bare RuAl(110), surface Ru atom (bonded to 6 Al and 4 Ru, and to Al of the adsorbate; level with the adsorbate-free surface's top heavy atom) beside intact adsorbed AlHMe2, coverage 1.00 per nm² by RPBE ΔSCF on r²SCAN+rVV10 geometries (remark: its lab check passed, but had no case like this; partly dissociated, with a bond stretched by over 18%; at best metastable, as a reacted form is lower) => Ru 3d5/2 relative binding energy (substrate line set to zero) -0.13 eV